Calculated properties

With r2SCAN on HSE06 geometries, we obtain for substitutional vanadium on the Al site in w-AlN (charge +1, spin 1/2, about Cs symmetry, nucleus: N with 1 V at 1.91 Å and 3 Al at 1.92 to 1.93 Å, 1.91 Å from the atom with the most spin, mean of 3 alike) (remark: sensitive to the k-mesh; in a test radical the isotropic part was over 25% off the all-electron value) a ¹⁴N Fermi contact hyperfine constant of -2.56 MHz and a nitrogen-14 anisotropic hyperfine parameter (A∥ − a)/2 of 1.59 MHz.
With r2SCAN on HSE06 geometries, we obtain for a Li–S defect pair (Li_Ga–S_N) in wurtzite GaN in P63mc, No. 186 (charge 0, spin 1/2, about Cs symmetry, nucleus: N with 3 Ga at 1.94 to 1.97 Å and 1 Li at 2.23 Å, with the most spin) (remark: in a test radical the isotropic part was over 25% off the all-electron value) a ¹⁴N Fermi contact hyperfine constant of 48.3 MHz and a nitrogen-14 anisotropic hyperfine parameter (A∥ − a)/2 of 33.4 MHz.
With r2SCAN on HSE06 geometries, we obtain for Cu on B's site in BN in F-43m (charge 0, spin 1, about C2v symmetry, nucleus: N with 4 B at 1.55 to 1.57 Å, 4.02 Å from the atom with the most spin, mean of 4 alike) (remark: in a test radical the isotropic part was over 25% off the all-electron value) a ¹⁴N Fermi contact hyperfine constant of 2.54 MHz and a nitrogen-14 anisotropic hyperfine parameter (A∥ − a)/2 of 0.89 MHz.